Calculated properties

| Formula | Case | Method | Remark | Result |
|---|---|---|---|---|
| amorphous In-Zn-O with In:Zn = 1:2 | defect-free, quenched sample 7 | r2SCAN ΔSCF | such values missed their lab check; a learned potential made the glass | shift in mean XPS binding energy difference (O 1s − In 3d), referenced to crystalline In<sub>2</sub>O<sub>3</sub> 0.09 eV; shift in mean XPS binding energy difference (O 1s − Zn 2p), referenced to crystalline ZnO -0.54 eV |
| bilayer of HfSSe (Se-Hf-S from the bottom) on HfS<sub>2</sub> in AbC BaC stacking | sites lettered from the bottom, anions in capitals, strained to a common lattice | rev-vdW-DF2 with spin-orbit coupling | not checked against measurements | absolute Γ-point VBM position (referenced to the vacuum above) -5.714 eV; VBM weight on layer 1 from the bottom 0.00 %; VBM weight on layer 2 from the bottom 100 %; E<sub>CBM</sub> at M w.r.t. the vacuum above the top surface -5.390 eV; layer-projected weight of the conduction band minimum (CBM) on layer 1 from the bottom 98 %; layer-projected weight of the conduction band minimum (CBM) on layer 2 from the bottom 2 % |
| dissociation of adsorbed AlH(CH<sub>3</sub>)<sub>2</sub> into adsorbed Al(CH<sub>3</sub>)<sub>2</sub> and H on the Ti-covered, Al-terminated Al<sub>3</sub>Ti(110) surface (17.9 Ti nm⁻²) | 1.4 nm² cell | rev-vdW-DF2 | this method missed its lab check on clean surfaces' barriers; the surface itself rearranges; the program warned about an electronic state; no saddle, as the path falls straight to the products; a reactant or product has no intact minimum | highest energy on the proposed pathway, relative to the vapor-phase reactant -3.94 eV |
| hydroxylated wurtzite ZnO(10-10) with 3.0 terminal OH, 3.0 bridging OH and 3.0 H<sub>2</sub>O per nm² | C atom (in C5H7O2; bonded to O and 2 C; one of 2 alike) of reacted acetylacetone (enol) (split into C5H7O2 (on Zn) and H (on O)), coverage 0.75 per nm² | HSE06 ΔSCF on r2SCAN+rVV10 geometries | not checked against measurements; other products may be lower; less sure, as electrons probably drifted into a level that the hole pulls down | C 1s XPS binding-energy shift w.r.t. C bonded to O and 2 C in gas-phase 2,4-pentanedione (Hacac), bond lengths C-O 1.25 Å and C-C 1.43 to 1.50 Å -1.14 eV |